Computed values

clean Ir(111) surface, surface Ir atom (bonded to 9 Ir, and to O of the adsorbate; 0.1 Å above the adsorbate-free surface's top heavy atom) beside reacted MoOCl4 (split into Cl3MoO (on Ir) and Cl (on Ir)), coverage 0.98 × 10¹⁴ cm⁻²
functional: r2SCAN+rVV10
remark: other products may be lower
minimum bond distance r_min(Ir–Ir): 2.63 angstrom
Ir-Ir bond length (max): 2.86 angstrom
Ir(surface)-O(adsorbate) bond distance: 2.05 angstrom